First-principles data

compound	symmetry	case	functional	result
Ni3B	P1	-	DFT (PBEsol)	density of states within about 0.4 eV of the Fermi energy 0.863 states/eV per atom
Ag1 Ir1 Ni6	P4/mmm	-	r2SCAN meta-GGA	density of states within about 0.4 eV of the Fermi energy 1.019 states/eV per atom; spin polarization near the Fermi level -56.50 %; highest spin magnetic moment among all atomic sites 0.948 Bohr magnetons
Sc2Pd2Ge3	Cmcm	-	HSEsol	density of states within about 0.4 eV of the Fermi energy 0.360 states/eV per atom
B2 TiCo	-	Rh atom occupying a Ti lattice site (Rh_Ti), 1 out of 16	N12	density of states within about 0.4 eV of the Fermi energy 1.186 states/eV per atom; spin polarization near the Fermi level 4.79 %; total spin moment per cell 9.518 Bohr magnetons; highest spin magnetic moment among all atomic sites 0.848 Bohr magnetons